Computed values

SevenNet-0 (machine-learned potential) run on hexagonal Zr6IrSn2 (P-62m), As at the Sn position (AsSn), site fraction 1/6 finished: substitution energy = -1.2 eV
hybrid DFT (HSE06) run on orthorhombic La2AgCu (Pmn2_1), Au at the Ag position (AuAg), site fraction 1/8 finished: substitution energy = -1.2 eV
MACE-MPA-0 (machine-learned potential) run on A15 Nb3Al (Pm-3n), Pb substituting for Nb, 1 in 24 finished: substitution energy = 1.0 eV
MACE-MPA-0+D3(BJ) (machine-learned potential) run on LaAuSb (P63/mmc), Sn substituting for Sb, 1 in 12 finished: substitution energy = 0.2 eV
DFT (PBEsol) run on tetragonal Rh4NiZnIn2 (P4/mmm), Au at the Zn position (AuZn), site fraction 1/4 finished: substitution energy = 1.2 eV
DFT (PBEsol) run on trigonal CdHg2Zn5S8 (P3m1), Cl at the S position (ClS) (site 5 of 8), site fraction 1/24 finished: substitution energy = 0.9 eV
hybrid DFT (HSE06) run on hexagonal CaPt3PdB (P6/mmm), Cu at the Pd position (CuPd), site fraction 1/6 finished: substitution energy = 0.1 eV
PET-OMAD-S (machine-learned potential) run on PdCu6Zn (P-6m2), Ag substituting for Zn, 1 in 6 finished: substitution energy = 0.6 eV
DFT (PBEsol) run on tetragonal TiTa2W3 (P4/mmm), Hf at the Ta position (HfTa), site fraction 1/8 finished: substitution energy = 0.7 eV
MACE-MPA-0 (machine-learned potential) run on trigonal Zr3SSe3Te2 (P3m1), Nb at the Zr position (NbZr) (site 3 of 3), site fraction 1/12 (remark: doubtful: it includes the strain energy of another functional's geometry) finished: substitution energy = 2.1 eV
WC run on CaCrF5 (C2/m), Ni substituting for Cr (site 1 of 2), 1 in 4 (remark: doubtful: it includes the strain energy of another functional's geometry) finished: substitution energy = 4.1 eV
DFT (r2SCAN) run on monoclinic La2PtCuGe4 (C2), Zr at the La position (ZrLa) (next to 4 Cu, 10 Ge and 1 Pt), site fraction 1/8 finished: substitution energy = 2.4 eV
hybrid DFT (HSE06) run on tetragonal MoRh6Sn (P4/mmm), Ge at the Sn position (GeSn), site fraction 1/4 (remark: doubtful: it includes the strain energy of another functional's geometry) finished: substitution energy = 0.2 eV
r2SCAN+rVV10 run on PtAgCuAl9 (P4mm), Zn substituting for Al (site 9 of 9), 1 in 36 finished: substitution energy = 0.0 eV
DFT (r2SCAN) run on Ba2AgIn2 (C2/m), Mg substituting for In (3-fold site), 1 in 12 finished: substitution energy = 0.9 eV
hybrid DFT (HSE06) run on tetragonal diindium trisulfide, Pb at the In position (PbIn) (site 2 of 3), site fraction 1/16 finished: substitution energy = 1.7 eV
rVV10 run on monoclinic Sb8Se3 (C2/m), Br at the Se position (BrSe) (3-fold site), site fraction 1/9 finished: substitution energy = -0.3 eV
rVV10 run on monoclinic Pt4S4Se3Te (Pm), Bi at the S position (BiS) (site 3 of 4), site fraction 1/8 finished: substitution energy = 0.6 eV
DFT (r2SCAN) run on orthorhombic CdHg3Zn4Te8 (Pmm2), Al at the Hg position (AlHg) (site 2 of 2), site fraction 1/6 finished: substitution energy = 0.1 eV
r2SCAN+D3(BJ) run on rutile-type silicon(IV) oxide, Re at the Si position (ReSi), site fraction 1/16 finished: substitution energy = 6.7 eV
DFT (r2SCAN) run on hexagonal YZr11 (P6/mmm), Hf at the Y position (HfY), site fraction 1/4 finished: substitution energy = 0.0 eV
MACE-MPA-0 (machine-learned potential) run on Cu3AsSe4 (I-42m), P substituting for Cu (site 2 of 2), 1 in 12 finished: substitution energy = 1.1 eV
PET-OMat-S (machine-learned potential) run on Mg4Pd3 (R-3), Cu substituting for Pd, 1 in 12 finished: substitution energy = 1.3 eV
HSE06+D3(BJ) run on orthorhombic Ta2WMoS8 (Imm2), P at the S position (PS) (site 3 of 4), site fraction 1/16 finished: substitution energy = 2.4 eV
DFT (r2SCAN) run on tetragonal Sc2HfIr9 (P4/mmm), Pt at the Ir position (PtIr) (site 1 of 4), site fraction 1/18 finished: substitution energy = -0.4 eV
DFT-LDA run on hexagonal KZnAs (P-6m2), Si at the As position (SiAs), site fraction 1/12 (remark: doubtful: it includes the strain energy of another functional's geometry) finished: substitution energy = 1.8 eV
DFT (r2SCAN) run on 1T-TaS2 (P-3m1), Hf substituting for Ta, 1 in 9 (remark: doubtful: it includes the strain energy of another functional's geometry) finished: substitution energy = -1.6 eV
BEEF-vdW run on tetragonal Zr2PtSi2 (P4/mbm), Ir at the Pt position (IrPt), site fraction 1/6 finished: substitution energy = -0.1 eV
MACE-MPA-0 (machine-learned potential) run on monoclinic ThIn2PbTe4 (P2/m), Cd at the In position (CdIn) (site 1 of 2), site fraction 1/8 finished: substitution energy = 0.5 eV
hybrid DFT (HSE06) run on cubic BaCuAs (P2_13), Ca at the Ba position (CaBa), site fraction 1/16 finished: substitution energy = 0.3 eV
hybrid DFT (HSE06) run on tetragonal HfCoIn5 (P4/mmm), Cd at the In position (CdIn) (12-fold site), site fraction 1/20 finished: substitution energy = -0.3 eV
DFT (PBEsol) run on tetragonal Sr2IrNi3Sn4 (P-4m2), Co at the Ni position (CoNi) (4-fold site), site fraction 1/12 finished: substitution energy = 0.4 eV